Within DFT-PBEsol, NiAg4Al5 intermetallic (P3m1, trigonal) (-2% equibiaxial strain in (0001)) is found to have a density of states within about 0.2 eV of the Fermi level of 0.362 states/eV per atom, an energy relative to the unstrained cell of 6.449 meV/atom and a mean in-plane stress, positive in tension of -3.310 GPa. Within DFT-PBEsol, B3AlN3As (Pmm2, orthorhombic) is found to have a density of states within about 0.2 eV of the Fermi level of 0.091 states/eV per atom. Within MS-B86bl, BaAu3Ge (barium gold germanide) (I4mm, tetragonal) is found to have a density of states within about 0.2 eV of the Fermi level of 0.416 states/eV per atom. Mn3CuAl4 intermetallic (Pmmm, orthorhombic) (under biaxial strain of +2.4% in the (001) plane, other dimensions fixed) was studied in DFT-r2SCAN, where its density of states within about 0.2 eV of the Fermi level equals 0.523 states/eV per atom, its spin polarisation near the Fermi level equals -36.09 % and its largest spin moment on one atom equals 3.029 μB. Within DFT-PBEsol, Ni3Ga (Fm-3m) is found to have a density of states within about 0.2 eV of the Fermi level of 0.773 states/eV per atom and a mean Fermi velocity of 3.066 10⁵ m/s. Sc4PdAg2Ga (R-3m) was studied in DFT-HSE06, where its density of states within about 0.2 eV of the Fermi level equals 0.593 states/eV per atom. CoSnAl2 intermetallic (Cmcm, orthorhombic) (same cell size and shape as CoGaAl2) was studied in DFT (LDA), where its density of states within about 0.2 eV of the Fermi level equals 0.426 states/eV per atom. Within DFT-PBEsol, Sc6C2N (C2/m, monoclinic) is found to have a density of states within about 0.2 eV of the Fermi level of 0.703 states/eV per atom. Ir3Fe3Cu2 intermetallic (Cmmm, orthorhombic) (-2.4% equibiaxial strain in (001)) was studied in DFT-HSE06, where its density of states within about 0.2 eV of the Fermi level equals 0.363 states/eV per atom, its spin polarisation near the Fermi level equals -23.43 % and its largest spin moment on one atom equals 3.534 μB. InYPd5AsP (P4mm) was studied in DFT-PBEsol, where its density of states within about 0.2 eV of the Fermi level equals 0.430 states/eV per atom. Y2CoNi4Si3 (yttrium cobalt nickel silicide) (P-4m2, tetragonal) (+1% strain applied along the [100] axis) was studied in DFT-PBEsol, where its density of states within about 0.2 eV of the Fermi level equals 0.824 states/eV per atom, its spin polarisation near the Fermi level equals -20.78 %, its largest spin moment on one atom equals 1.513 μB, its energy relative to the unstrained cell equals 0.659 meV/atom and its uniaxial stress, positive in tension equals 1.619 GPa. Within DFT-PBEsol, BaSrNi6 intermetallic (R-3m, rhombohedral) (at 6 gigapascals) is found to have a density of states within about 0.2 eV of the Fermi level of 0.855 states/eV per atom. Ta2Se3 (tantalum selenide) (P2_1/m, monoclinic) (under biaxial strain of +3% in the (001) plane, other dimensions fixed) was studied in LAK, where its density of states within about 0.2 eV of the Fermi level equals 0.387 states/eV per atom. Within rMS-RPBEl, Nb3Ru4In intermetallic (R-3m, rhombohedral) (under biaxial strain of +1.5% in the (0001) plane, other dimensions fixed) is found to have a density of states within about 0.2 eV of the Fermi level of 1.128 states/eV per atom. Within DFT-PBEsol, Sc3Au2Zn4 intermetallic (C2/m, monoclinic) is found to have a density of states within about 0.2 eV of the Fermi level of 0.596 states/eV per atom. Cd2WMoN4 (cadmium tungsten molybdenum nitride) (P-6m2, hexagonal) was studied in rSCAN, where its density of states within about 0.2 eV of the Fermi level equals 0.105 states/eV per atom. W2TiTa2C5 (R3m) was studied in DFT-r2SCAN (remark: doubtful), where its density of states within about 0.2 eV of the Fermi level equals 0.350 states/eV per atom. AuZn2Pd intermetallic (P4/mmm, tetragonal) was studied in DFT-HSE06, where its density of states within about 0.2 eV of the Fermi level equals 0.245 states/eV per atom and its mean Fermi velocity equals 12.45 10⁵ m/s. Within DFT-HSE06, Ca2MgAg4In3 (P-4m2) is found to have a density of states within about 0.2 eV of the Fermi level of 0.469 states/eV per atom. LuB2C2 (P4/mbm, tetragonal) (sheared by +1.5% between the [110] and [001] axes) was studied in WC, where its density of states within about 0.2 eV of the Fermi level equals 0.160 states/eV per atom. Within PBEsol+SOC, MnCu2TeO6 (R3) is found to have a density of states within about 0.2 eV of the Fermi level of 0.542 states/eV per atom, a largest spin moment on one atom of 2.995 μB and a largest orbital moment on one atom, in size of 0.059 μB. Ba2PtCu intermetallic (P2_1/m, monoclinic) was studied in DFT (LDA), where its density of states within about 0.2 eV of the Fermi level equals 0.623 states/eV per atom and its energy relative to the R3m structure equals 5.41 meV/atom. NpPt intermetallic (Cmcm, orthorhombic) (+3% equibiaxial strain in (001)) was studied in DFT (LDA), where its density of states within about 0.2 eV of the Fermi level equals 4.108 states/eV per atom, its mean Fermi velocity equals 0.949 10⁵ m/s, its spin polarisation near the Fermi level equals 83.75 % and its largest spin moment on one atom equals 3.394 μB. TaWIr6 intermetallic (P-6m2, hexagonal) was studied in DFT-r2SCAN, where its density of states within about 0.2 eV of the Fermi level equals 0.441 states/eV per atom.